First-principles data

Q: What does MS-B86bl give for orthorhombic SrCaIr₂Fe₂Ge₄ in C222 (remark: doubtful: it includes the strain energy of another functional's geometry)?
A: The heat of formation is -0.44 eV/atom.

Q: What does G0W0+BSE give for orthorhombic Rb₂SbF₅ in Cmcm?
A: The binding energy of the lowest Q = 0 exciton is 1.731 eV, the lowest optically allowed excitonic transition energy is 6.255 eV and the refractive index at λ = 589 nm from the Bethe–Salpeter equation is 1.573.